DFT results

crystal, space group, functional, result
LaYSe₃, Pmmn, r²SCAN+rVV10 shifted to the HSE06 gap, refractive index along the a axis at 589 nm 3.09; index of refraction along b at a wavelength of 589 nm 3.07; RI at 589 nm (along c) 3.05
Au₃AsS₃, R3c, DFT-r2SCAN, incompressibility 35 GPa
Mg3Pt12Zn, P4/mmm, DFT-r2SCAN, Pt–Pt nearest-neighbor distance 2.75 Å; Pt–Zn nearest-neighbor distance 2.75 Å; Mg–Pt nearest-neighbor distance 2.77 Å
AmTc₂O₈, P3̄m1, r²SCAN+rVV10, electric field gradient Vzz at Tc 6.02 ×10²¹ V/m²; asymmetry parameter of the electric field gradient at Tc 0.00; magnitude of the Tc quadrupole coupling constant 18.8 MHz; frequency of the uppermost Tc NQR line 3.13 MHz